Computed values

Within RPBE ΔSCF on r2SCAN+rVV10 geometries, a surface Ru atom (bonded to 9 Ru, and to Cl of the adsorbate; level with the adsorbate-free surface's top heavy atom; one of 7 alike) beside reacted Si2Cl6 (split into ClSi (on Ru), 3 × Cl (on Ru) and Cl2Si (on Ru)) on clean (0001) surface of ruthenium (adsorbed at an areal density of 0.99/nm²) (remark: its lab check passed, but had no case like this; other products may be lower) is found to have a binding energy of the Ru 3d5/2 photoemission line (zero at the Fermi level, calibrated using one measured line) of 279.72 eV and a Ru 3d5/2 binding energy shift relative to the substrate peak of -0.27 eV.
A surface Ru atom (bonded to H, 6 Al and 4 Ru, and to Si of the adsorbate; 0.1 Å above the adsorbate-free surface's top heavy atom; one of 2 alike) beside reacted SiH3(NiPr2) (split into C6H15NSi (on Al and Ru) and 2 × H (on Ru)) on clean RuAl(110) surface (adsorbed at an areal density of 1.00/nm²) was studied in PBEsol ΔSCF on r2SCAN+rVV10 geometries (remark: its lab check passed, but had no case like this; its calibration, in a metal, may not carry over; other products may be lower), where its binding energy of the Ru 3d5/2 photoemission line (zero at the Fermi level, calibrated using one measured line) equals 278.92 eV.